compound & symmetry & case & method & vacuum work function [eV] \\
\hline
(111) Heusler Co2ZrAl surface & - & terminated by Co over Al & DFT (r2SCAN) & 3.78 \\
EuCuIn4 & Cmcm & (001) surface, ending in half a plane of EuCuIn over In & DFT (r2SCAN) & 3.56 \\
(111) cubic MgGa5O8 surface & No. 216 & terminated by Ga over 3 O & DFT (r2SCAN) & 3.58 \\
La2Ir3Ge5 & Ibam & (010) surface, ending in Ge over Ir & DFT (r2SCAN) & 3.84 \\
HfPdGa & P-62c & (10-10) surface, ending in 2 Ga over 2 Pd & DFT (r2SCAN) & 4.69 \\
(001) ThCr2Si2-type BaNi2As2 surface & - & terminated by half a plane of Ba over As & DFT (r2SCAN) & 1.21 \\
(11-21) hexagonal LaPt2B surface & No. 180 & terminated by B over B and Pt & DFT (r2SCAN) & 3.58 \\
Ru2CrSn & Fm-3m & (111) surface, ending in 0.25 Ru (out of Ru) over 0.75 Cr (out of Cr) and Ru & DFT (r2SCAN) & 3.93 \\
BaSr15 & P4/mmm & (001) surface, ending in BaSr over 2 Sr & DFT (r2SCAN) & 2.54 \\
(001) orthorhombic Fe3Pd2Pt surface & No. 65 & terminated by 3 Fe over Pd2Pt & DFT (r2SCAN) & 4.21 \\
Gd4Ru6O19 & I23 & (110) surface, ending in O (out of GdO3) over Ru & DFT (r2SCAN) & 4.91 \\
(10-11) rhombohedral ordered Ta0.5Nb0.5C surface & No. 166 & terminated by C over Ta & DFT (r2SCAN) & 5.01 \\
Mn3Pt & P-4m2 & (100) surface, ending in 2 Mn over MnPt & DFT (r2SCAN) & 4.01 \\
La4Ni2Zn3 & P2/m & (10-1) surface, ending in half a plane of Zn over La & DFT (r2SCAN) & 3.29 \\
(110) tetragonal CoNi8 surface & No. 139 & terminated by 3 Ni over CoNi2 & DFT (r2SCAN) & 4.89 \\
(10-10) hexagonal LaCo3Ga2 surface & No. 191 & terminated by half a plane of Co over Co & DFT (r2SCAN) & 3.57 \\